Calculated properties

| Crystal | Space group | Case | Theory | Remark | Result |
|---|---|---|---|---|---|
| trigonal CsSc24As20Te8 | P3m1 | - | r²SCAN | - | mean surface energy of the equilibrium shape 0.24 J/m²; share of the equilibrium shape on its main form of face 71 %; flatness of the equilibrium shape 5.52; elongation of the equilibrium shape 1; sphericity of the equilibrium shape 0.57; formation energy of a 5 nm particle -1.413 eV per atom |
| tetragonal Ba6Ti4O13(O2) | P4/nmm | - | r2SCAN+rVV10 | - | mean surface energy of the equilibrium shape 0.81 J/m²; share of the equilibrium shape on its main form of face 54 %; flatness of the equilibrium shape 2.23; elongation of the equilibrium shape 1; sphericity of the equilibrium shape 0.80; formation energy of a 5 nm particle -3.167 eV per atom |
| LaY2Al3O9 | Pnma | - | r²SCAN | - | mean surface energy of the equilibrium shape 1.57 J/m²; share of the equilibrium shape on its main form of face 54 %; flatness of the equilibrium shape 1; elongation of the equilibrium shape 1.03; sphericity of the equilibrium shape 0.94; formation energy of a 5 nm particle -3.475 eV per atom |
| monoclinic La7O7(O2)4 | Cm | - | r²SCAN | - | mean surface energy of the equilibrium shape 0.47 J/m²; share of the equilibrium shape on its main form of face 57 %; flatness of the equilibrium shape 2.58; elongation of the equilibrium shape 1.22; sphericity of the equilibrium shape 0.72; formation energy of a 5 nm particle -2.876 eV per atom |
| tetragonal NaMn7Ir6As | P4/nmm | - | r²SCAN | - | mean surface energy of the equilibrium shape 0.60 J/m²; share of the equilibrium shape on its main form of face 82 %; flatness of the equilibrium shape 8.01; elongation of the equilibrium shape 1; sphericity of the equilibrium shape 0.49 |
| tetragonal CsGaTe2 | I4/mcm | - | r2SCAN+rVV10 | - | mean surface energy of the equilibrium shape 0.28 J/m²; share of the equilibrium shape on its main form of face 42 %; flatness of the equilibrium shape 1; elongation of the equilibrium shape 1.22; sphericity of the equilibrium shape 0.96; formation energy of a 5 nm particle -0.782 eV per atom |
| monoclinic Ta32Se5S8 | C2/m | - | r2SCAN+rVV10 | - | mean surface energy of the equilibrium shape 0.77 J/m²; share of the equilibrium shape on its main form of face 75 %; flatness of the equilibrium shape 5.23; elongation of the equilibrium shape 1.11; sphericity of the equilibrium shape 0.57; formation energy of a 5 nm particle -0.366 eV per atom |
| tetragonal CaNiSi | P4/nmm | - | r²SCAN | - | mean surface energy of the equilibrium shape 0.81 J/m²; share of the equilibrium shape on its main form of face 46 %; flatness of the equilibrium shape 1.97; elongation of the equilibrium shape 1; sphericity of the equilibrium shape 0.84; formation energy of a 5 nm particle -0.448 eV per atom |
| monoclinic Rb2BeSiTe2Se2 | C2/c | - | GGA-PBEsol | - | mean surface energy of the equilibrium shape 0.15 J/m²; share of the equilibrium shape on its main form of face 46 %; flatness of the equilibrium shape 1.05; elongation of the equilibrium shape 3.66; sphericity of the equilibrium shape 0.76; formation energy of a 5 nm particle -0.692 eV per atom |
| tetragonal YRu2Ge2 | I4/mmm | - | r²SCAN | - | mean surface energy of the equilibrium shape 1.65 J/m²; share of the equilibrium shape on its main form of face 40 %; flatness of the equilibrium shape 1.55; elongation of the equilibrium shape 1; sphericity of the equilibrium shape 0.93; formation energy of a 5 nm particle -0.470 eV per atom |
| tetragonal Nd2CoNiSi2 | P-4m2 | - | r2SCAN+rVV10 | - | mean surface energy of the equilibrium shape 1.17 J/m²; share of the equilibrium shape on its main form of face 47 %; flatness of the equilibrium shape 2.06; elongation of the equilibrium shape 1; sphericity of the equilibrium shape 0.83; formation energy of a 5 nm particle -0.520 eV per atom |
| CsY6Ni3Si3Cl6 | P-62m | - | r2SCAN+rVV10 | - | mean surface energy of the equilibrium shape 0.45 J/m²; share of the equilibrium shape on its main form of face 64 %; flatness of the equilibrium shape 3.97; elongation of the equilibrium shape 1; sphericity of the equilibrium shape 0.68; formation energy of a 5 nm particle -1.568 eV per atom |
| hexagonal lanthanum oxide | P-3m1 | - | r²SCAN | - | mean surface energy of the equilibrium shape 0.79 J/m²; share of the equilibrium shape on its main form of face 69 %; flatness of the equilibrium shape 1.06; elongation of the equilibrium shape 1; sphericity of the equilibrium shape 0.87; formation energy of a 5 nm particle -3.571 eV per atom |
| tetragonal Mn2Fe2BSb2 | I4/m | - | r²SCAN | - | mean surface energy of the equilibrium shape 0.71 J/m²; share of the equilibrium shape on its main form of face 70 %; flatness of the equilibrium shape 1; elongation of the equilibrium shape 1.82; sphericity of the equilibrium shape 0.84; formation energy of a 5 nm particle 0.002 eV per atom |
| cubic Bi3Ga5O12 | Ia-3d | - | r2SCAN+rVV10 | with most of the surface rearranged | mean surface energy of the equilibrium shape 1.26 J/m²; flatness of the equilibrium shape 1; elongation of the equilibrium shape 1; sphericity of the equilibrium shape 0.97; formation energy of a 5 nm particle -1.727 eV per atom |
| KSi2As2 | Immm | - | r2SCAN+rVV10 | - | mean surface energy of the equilibrium shape 0.49 J/m²; share of the equilibrium shape on its main form of face 69 %; flatness of the equilibrium shape 1.21; elongation of the equilibrium shape 1.58; sphericity of the equilibrium shape 0.84; formation energy of a 5 nm particle -0.248 eV per atom |
| cubic La2Pd6Si | Fm-3m | - | r²SCAN | - | mean surface energy of the equilibrium shape 1.18 J/m²; flatness of the equilibrium shape 1; elongation of the equilibrium shape 1; sphericity of the equilibrium shape 0.93; formation energy of a 5 nm particle -0.703 eV per atom |
| hexagonal Ca2PtAuC8 | P-6m2 | - | r²SCAN | - | mean surface energy of the equilibrium shape 0.62 J/m²; share of the equilibrium shape on its main form of face 65 %; flatness of the equilibrium shape 6.34; elongation of the equilibrium shape 1; sphericity of the equilibrium shape 0.57; formation energy of a 5 nm particle -0.109 eV per atom |
| cubic LuNi3 | Pm-3m | - | r²SCAN | with most of the surface rearranged | mean surface energy of the equilibrium shape 1.70 J/m²; share of the equilibrium shape on its main form of face 60 %; flatness of the equilibrium shape 1; elongation of the equilibrium shape 1; sphericity of the equilibrium shape 0.98; formation energy of a 5 nm particle -0.099 eV per atom |
| rhombohedral Li2Ni6O7 | R-3m | face: (1 0 13) | r2SCAN+U+rVV10 | - | mean surface energy of the equilibrium shape 0.98 J/m²; share of the equilibrium shape on its main form of face 55 %; flatness of the equilibrium shape 2.3; elongation of the equilibrium shape 1; sphericity of the equilibrium shape 0.75; formation energy of a 5 nm particle -1.295 eV per atom |
| BaTi2O5 | C2 | - | r²SCAN | - | mean surface energy of the equilibrium shape 0.90 J/m²; elongation of the equilibrium shape 1.14; formation energy of a 5 nm particle -3.292 eV per atom |
| CsMnSe2 | P6222 | - | r2SCAN+rVV10 | - | mean surface energy of the equilibrium shape 0.29 J/m²; share of the equilibrium shape on its main form of face 71 %; flatness of the equilibrium shape 1; elongation of the equilibrium shape 2.73; sphericity of the equilibrium shape 0.83; formation energy of a 5 nm particle -0.967 eV per atom |
| rhombohedral silver niobate | R-3 | - | r²SCAN | - | mean surface energy of the equilibrium shape 0.58 J/m²; share of the equilibrium shape on its main form of face 40 %; flatness of the equilibrium shape 1.63; elongation of the equilibrium shape 1; sphericity of the equilibrium shape 0.91; formation energy of a 5 nm particle -2.019 eV per atom |
| triclinic BaSe3S4 | P-1 | - | r2SCAN+rVV10 | - | mean surface energy of the equilibrium shape 0.29 J/m²; share of the equilibrium shape on its main form of face 14 %; flatness of the equilibrium shape 1.14; elongation of the equilibrium shape 1.29; sphericity of the equilibrium shape 0.92; formation energy of a 5 nm particle -0.542 eV per atom |
| tetragonal NaHf20Al5Te10 | P4/m | - | r2SCAN+rVV10 | - | mean surface energy of the equilibrium shape 0.47 J/m²; share of the equilibrium shape on its main form of face 74 %; flatness of the equilibrium shape 5.5; elongation of the equilibrium shape 1; sphericity of the equilibrium shape 0.59; formation energy of a 5 nm particle -0.432 eV per atom |
| orthorhombic Na4PtOS2 | Pbam | - | r²SCAN | - | mean surface energy of the equilibrium shape 0.49 J/m²; share of the equilibrium shape on its main form of face 44 %; flatness of the equilibrium shape 1.23; elongation of the equilibrium shape 1.73; sphericity of the equilibrium shape 0.81; formation energy of a 5 nm particle -1.087 eV per atom |
| orthorhombic yttrium disilicate | Pcca | - | GGA-PBEsol | - | mean surface energy of the equilibrium shape 0.63 J/m²; share of the equilibrium shape on its main form of face 46 %; flatness of the equilibrium shape 1.64; elongation of the equilibrium shape 1.04; sphericity of the equilibrium shape 0.78; formation energy of a 5 nm particle -3.160 eV per atom |
| Ni4Cu20Be22PbSn | P4mm | - | r²SCAN | - | mean surface energy of the equilibrium shape 0.68 J/m²; share of the equilibrium shape on its main form of face 74 %; flatness of the equilibrium shape 5.97; formation energy of a 5 nm particle -0.039 eV per atom |
| tetragonal trisodium phosphate | - | - | r²SCAN | - | mean surface energy of the equilibrium shape 0.52 J/m²; share of the equilibrium shape on its main form of face 94 %; flatness of the equilibrium shape 1.09; elongation of the equilibrium shape 1; sphericity of the equilibrium shape 0.87; formation energy of a 5 nm particle -2.316 eV per atom |
| Sc9Mg3B12F2 | P31m | - | r²SCAN | - | mean surface energy of the equilibrium shape 0.78 J/m²; share of the equilibrium shape on its main form of face 69 %; flatness of the equilibrium shape 4.73; elongation of the equilibrium shape 1; sphericity of the equilibrium shape 0.64; formation energy of a 5 nm particle -0.900 eV per atom |
| rhombohedral CsZr12Bi8N8 | R-3m | - | r²SCAN | - | mean surface energy of the equilibrium shape 0.32 J/m²; share of the equilibrium shape on its main form of face 61 %; flatness of the equilibrium shape 3.5; elongation of the equilibrium shape 1; sphericity of the equilibrium shape 0.68; formation energy of a 5 nm particle -1.114 eV per atom |
| rhombohedral Rb2MgSb4O12 | R-3 | - | r2SCAN+rVV10 | - | mean surface energy of the equilibrium shape 0.57 J/m²; share of the equilibrium shape on its main form of face 51 %; flatness of the equilibrium shape 3.13; elongation of the equilibrium shape 1; sphericity of the equilibrium shape 0.75; formation energy of a 5 nm particle -1.785 eV per atom |